| formula | symmetry | system | method | enthalpy of solution of He substituting for N [eV] | E_sol(He_N) at the solubility limit [eV] | relaxation volume of He on the N site [Å^3] |
|---|---|---|---|---|---|---|
| cubic Ti3AlN4 | Pm-3m | He as a dilute alloying solute | r²SCAN | 3.46 | 3.46 | 3.3 |